* amorphous In-Ga-Zn oxide (In:Ga:Zn = 1:4:1), O atom (bonded to 3 Ga; 2.74 Å from the defect) at interstitial H (charge -1; as a hydroxyl; nearest metals Ga at 2.5 Å, Ga at 2.6 Å, In at 2.8 Å, Ga at 2.8 Å and Ga at 3.6 Å): LAK on r²SCAN geometries (remark: such values missed their lab check; a learned potential made the glass; metals trap two of the electrons, and in HSE06 such forms are almost never as stable as charge +1) quadrupole coupling C_Q of ¹⁷O 4.82 MHz
* amorphous indium zinc oxide with an atomic In:Zn ratio of 5:1, O atom (bonded to 4 In; 3.76 Å from the defect) at interstitial H (charge +1; as a hydroxyl; nearest metals Zn at 2.5 Å, In at 2.6 Å, In at 2.7 Å, In at 2.9 Å and In at 3.1 Å): HSE06 on r²SCAN geometries (remark: such values missed their lab check; a learned potential made the glass) quadrupole coupling C_Q of ¹⁷O -2.38 MHz
* amorphous In-Ga oxide (In:Ga = 3:1), O atom (bonded to 3 In and 1 Ga; 3.03 Å from the defect) at an O vacancy (charge 0; the missing O was bonded to 4 In; nearest metals In at 1.5 Å, In at 2.2 Å, In at 2.2 Å, In at 2.5 Å and In at 3.7 Å): LAK on r²SCAN geometries (remark: such values missed their lab check; a learned potential made the glass) quadrupole coupling C_Q of ¹⁷O -2.89 MHz
* amorphous indium gallium oxide with an atomic In:Ga ratio of 2:1, O atom (bonded to 1 In and 2 Ga at 1.84 to 2.13 Å), defect-free, melt-quenched sample 6: HSE06 on r²SCAN geometries (remark: such values missed their lab check; a learned potential made the glass) quadrupole coupling C_Q of ¹⁷O 6.11 MHz
* a-InGaZnO4 obtained at a quenching rate of 3 K ps⁻¹, O atom (bonded to 1 In, 1 Ga and 2 Zn; 2.45 Å from the defect) at interstitial H (charge +1; as a hydroxyl; nearest metals In at 2.6 Å, In at 2.6 Å, In at 2.6 Å, Zn at 2.7 Å and Zn at 3.0 Å): HSE06 on r²SCAN geometries (remark: such values missed their lab check; a learned potential made the glass) quadrupole coupling C_Q of ¹⁷O 4.55 MHz
* amorphous In-Ga oxide (In:Ga = 1:2), O atom (bonded to 3 Ga; 3.05 Å from the defect) at an O vacancy with one H 3.4 Å away (charge +1; as H on metal; the missing O was bonded to 1 In and 3 Ga; the metals nearest to the vacant site are Ga at 1.8 Å, Ga at 2.0 Å, Ga at 2.2 Å, In at 2.7 Å and Ga at 3.3 Å): LAK on r²SCAN geometries (remark: such values missed their lab check; a learned potential made the glass) quadrupole coupling C_Q of ¹⁷O 5.05 MHz
* amorphous In-Zn oxide (In:Zn = 2:1), O atom (bonded to 3 In; 2.66 Å from the defect) at an O vacancy (charge +2; the missing O was bonded to 4 In and 1 Zn; nearest metals Zn at 2.3 Å, In at 2.4 Å, In at 2.4 Å, In at 2.5 Å and In at 2.8 Å): DFT-r2SCAN (remark: such values missed their lab check; a learned potential made the glass; includes a lasting rearrangement of the glass) quadrupole coupling C_Q of ¹⁷O 6.00 MHz, field-gradient asymmetry η 0.10
* amorphous gallium zinc oxide with an atomic Ga:Zn ratio of 1:1, O atom (bonded to 2 Ga and 1 Zn; 3.61 Å from the defect) at interstitial H (charge +1; as a hydroxyl; nearest metals Ga at 2.3 Å, Zn at 2.4 Å, Zn at 2.5 Å, Ga at 2.7 Å and Ga at 2.8 Å): HSE06 on r²SCAN geometries (remark: such values missed their lab check; a learned potential made the glass) quadrupole coupling C_Q of ¹⁷O 4.70 MHz
* a-In–Ga–Zn–O with cation ratio In:Ga:Zn = 1:2:1, O atom (bonded to 2 In and 2 Ga at 1.87 to 2.38 Å), defect-free, melt-quenched sample 5: HSE06 on r²SCAN geometries (remark: such values missed their lab check; a learned potential made the glass) quadrupole coupling C_Q of ¹⁷O 2.66 MHz
* amorphous indium zinc oxide with an atomic In:Zn ratio of 1:2, O atom (bonded to 2 In and 1 Zn; 3.77 Å from the defect) at an O vacancy with two H 4.3 Å away (charge 0; as two H on metals; the missing O was bonded to 4 In; the metals nearest to the vacant site are In at 2.2 Å, In at 2.7 Å, In at 2.7 Å, In at 2.9 Å and Zn at 3.0 Å): DFT-r2SCAN (remark: such values missed their lab check; a learned potential made the glass; includes a lasting rearrangement of the glass) quadrupole coupling C_Q of ¹⁷O 4.01 MHz, field-gradient asymmetry η 0.08
* amorphous In-Ga-Zn oxide (In:Ga:Zn = 3:2:1), O atom (bonded to 1 In and 2 Ga; 2.58 Å from the defect) at interstitial H (charge -1; as H on metal; nearest metals Ga at 1.7 Å, Zn at 1.7 Å, Ga at 2.4 Å, In at 2.9 Å and In at 2.9 Å): HSE06 on r²SCAN geometries (remark: such values missed their lab check; a learned potential made the glass; usually not the lowest form at this charge) quadrupole coupling C_Q of ¹⁷O 4.96 MHz
* amorphous Ga-Zn oxide (Ga:Zn = 1:2), O atom (of a hydroxyl; neighbours Ga at 1.90 Å (which has 4 O), Zn at 2.04 Å (4 O), Zn at 2.26 Å (5 O); H at 1.011 Å; 1.01 Å from the defect) at interstitial H (charge +1; as a hydroxyl; nearest metals Zn at 2.3 Å, Zn at 2.5 Å, Ga at 2.6 Å, Zn at 2.8 Å and Zn at 2.9 Å): LAK on r²SCAN geometries (remark: such values missed their lab check; a learned potential made the glass) quadrupole coupling C_Q of ¹⁷O -4.25 MHz, field-gradient asymmetry η 0.44
* amorphous gallium zinc oxide with an atomic Ga:Zn ratio of 5:1, O atom (bonded to 3 Ga; 2.43 Å from the defect) at an O vacancy holding one H (charge +1; as H on metal; the missing O was bonded to 3 Ga; nearest metals Ga at 1.7 Å, Ga at 2.3 Å, Ga at 2.5 Å, Ga at 2.9 Å and Ga at 3.3 Å): LAK on r²SCAN geometries (remark: such values missed their lab check; a learned potential made the glass; the sign means little, as η is near 1) quadrupole coupling C_Q of ¹⁷O -4.53 MHz
* amorphous In2O3 (a-In2O3), O atom (bonded to 4 In; 3.00 Å from the defect) at interstitial H (charge -1; as a hydroxyl; nearest metals In at 2.5 Å, In at 2.6 Å, In at 2.8 Å, In at 2.9 Å and In at 3.3 Å): HSE06 on r²SCAN geometries (remark: such values missed their lab check; a learned potential made the glass; it may ionize in a larger cell; metals trap two of the electrons, and in HSE06 such forms are almost never as stable as charge +1) quadrupole coupling C_Q of ¹⁷O -2.41 MHz
* a-In–Ga–Zn–O with cation ratio In:Ga:Zn = 5:1:6, O atom (bonded to 2 In, 1 Ga and 1 Zn; 2.94 Å from the defect) at interstitial H (charge +1; as a hydroxyl; nearest metals In at 2.5 Å, In at 2.6 Å, In at 2.7 Å, Ga at 2.7 Å and Zn at 3.0 Å): LAK on r²SCAN geometries (remark: such values missed their lab check; a learned potential made the glass; the sign means little, as η is near 1) quadrupole coupling C_Q of ¹⁷O 2.61 MHz
* a-In–Ga–Zn–O with cation ratio In:Ga:Zn = 1:3:6, O atom (bonded to 2 Ga and 1 Zn; 2.42 Å from the defect) at interstitial H (charge -1; as H on metal; nearest metals Ga at 1.6 Å, Ga at 2.0 Å, Ga at 2.9 Å, In at 3.0 Å and Zn at 3.3 Å): HSE06 on r²SCAN geometries (remark: such values missed their lab check; a learned potential made the glass; usually not the lowest form at this charge) quadrupole coupling C_Q of ¹⁷O 5.84 MHz
* amorphous gallium zinc oxide with an atomic Ga:Zn ratio of 2:1, O atom (bonded to 3 Ga; 3.41 Å from the defect) at an O vacancy (charge 0; the missing O was bonded to 2 Ga and 2 Zn; nearest metals Ga at 1.6 Å, Ga at 1.8 Å, Zn at 2.5 Å, Zn at 2.6 Å and Zn at 2.8 Å): DFT-r2SCAN (remark: such values missed their lab check; a learned potential made the glass) quadrupole coupling C_Q of ¹⁷O 5.60 MHz, field-gradient asymmetry η 0.09
* amorphous indium gallium oxide with an atomic In:Ga ratio of 1:5, O atom (bonded to 1 In and 2 Ga; 2.82 Å from the defect) at an O vacancy with one H 4.1 Å away (charge +1; as H on metal; the missing O was bonded to 3 Ga; the metals nearest to the vacant site are Ga at 2.2 Å, Ga at 2.6 Å, Ga at 2.9 Å, Ga at 3.1 Å and Ga at 3.1 Å): LAK on r²SCAN geometries (remark: such values missed their lab check; a learned potential made the glass) quadrupole coupling C_Q of ¹⁷O 4.89 MHz
* amorphous indium zinc oxide with an atomic In:Zn ratio of 1:5, O atom (bonded to 4 Zn at 1.97 to 2.15 Å), defect-free, melt-quenched sample 3: HSE06 on r²SCAN geometries (remark: such values missed their lab check; a learned potential made the glass) quadrupole coupling C_Q of ¹⁷O -3.21 MHz
* a-In–Ga–Zn–O with cation ratio In:Ga:Zn = 2:3:1, O atom (bonded to 2 In and 1 Ga; 1.70 Å from the defect) at interstitial H (charge -1; as a hydroxyl; nearest metals Ga at 2.5 Å, In at 2.7 Å, In at 2.8 Å, In at 3.0 Å and Ga at 3.0 Å): HSE06 on r²SCAN geometries (remark: such values missed their lab check; a learned potential made the glass; it may ionize in a larger cell; metals trap two of the electrons, and in HSE06 such forms are almost never as stable as charge +1) quadrupole coupling C_Q of ¹⁷O -3.37 MHz
* amorphous indium gallium oxide with an atomic In:Ga ratio of 1:1, O atom (bonded to 3 In and 1 Ga; 2.78 Å from the defect) at an O vacancy holding two H (charge 0; as two H on metals; the missing O was bonded to 2 In and 1 Ga; nearest metals Ga at 1.7 Å, In at 2.2 Å, In at 2.2 Å, In at 3.6 Å and Ga at 3.7 Å): LAK on r²SCAN geometries (remark: such values missed their lab check; a learned potential made the glass) quadrupole coupling C_Q of ¹⁷O -2.47 MHz
* amorphous Ga-Zn oxide (Ga:Zn = 1:5), O atom (bonded to 4 Zn at 1.97 to 2.14 Å), defect-free, quenched sample 5: DFT-r2SCAN (remark: such values missed their lab check; a learned potential made the glass) quadrupole coupling C_Q of ¹⁷O -1.75 MHz, field-gradient asymmetry η 0.89
* amorphous In-Zn oxide (In:Zn = 1:1), O atom (bonded to 3 In and 1 Zn at 1.93 to 2.62 Å), defect-free, quenched sample 7: HSE06 on r²SCAN geometries (remark: such values missed their lab check; a learned potential made the glass) quadrupole coupling C_Q of ¹⁷O -3.42 MHz
* amorphous In-Ga-Zn oxide (In:Ga:Zn = 2:1:3), O atom (bonded to 3 In at 2.08 to 2.14 Å), defect-free, quenched sample 4: DFT-r2SCAN (remark: such values missed their lab check; a learned potential made the glass) quadrupole coupling C_Q of ¹⁷O 5.34 MHz, field-gradient asymmetry η 0.62
* a-In–Ga–Zn–O with cation ratio In:Ga:Zn = 1:3:2, O atom (bonded to 2 In and 1 Ga; 2.88 Å from the defect) at an O vacancy holding one H (charge -1; as H on metal; the missing O was bonded to 2 In, 1 Ga and 1 Zn; nearest metals Ga at 2.1 Å, In at 2.2 Å, Zn at 2.2 Å, In at 2.4 Å and Zn at 3.2 Å): DFT-r2SCAN (remark: such values missed their lab check; a learned potential made the glass; it may ionize in a larger cell; metals trap two of the electrons, and in HSE06 such forms are almost never as stable as charge +1) quadrupole coupling C_Q of ¹⁷O 5.29 MHz, field-gradient asymmetry η 0.51
* amorphous indium zinc oxide with an atomic In:Zn ratio of 1:3, O atom (bonded to 1 In and 3 Zn; 3.16 Å from the defect) at an O vacancy (charge 0; the missing O was bonded to 1 In and 3 Zn; nearest metals Zn at 1.6 Å, Zn at 1.8 Å, Zn at 1.8 Å, In at 2.6 Å and Zn at 3.1 Å): HSE06 on r²SCAN geometries (remark: such values missed their lab check; a learned potential made the glass) quadrupole coupling C_Q of ¹⁷O 4.24 MHz